DFT results

## orthorhombic Mo1 O3 Y1 (space group Pnma, no. 62)
LDA results
remark: not the ground state
electronic DOS in a window of about ±0.4 eV centered on the Fermi energy: 0.656 states/eV per atom
spin polarization ratio near the Fermi energy: 11.64 %
maximum spin magnetic moment on a single atom: 0.692 Bohr magnetons

## trigonal Mn1 Te4 Ti1 (space group P-3m1, no. 164), Sb_{Te} (next to 3 Ti), 1 of 16 replaced
rVV10 results
electronic DOS in a window of about ±0.4 eV centered on the Fermi energy: 0.625 states/eV per atom
spin polarization ratio near the Fermi energy: -11.24 %
total magnetization of the cell: 11.13 Bohr magnetons
maximum spin magnetic moment on a single atom: 3.081 Bohr magnetons